DFT results

| Formula | Space group | Functional | Result |
|---|---|---|---|
| HfTa9Nb2C6 | Cm | DFT-r2SCAN | calculated density 13.60 g cm⁻³; decomposition energy (negative if stable) 75 meV per atom; cohesive energy of the solid 8.20 eV per atom; DOS(EF) 0.37 per eV per atom |
| AlAsO3 | R-3 | DFT-r2SCAN | G-modulus 31 GPa; Young's modulus (Y) 74 GPa |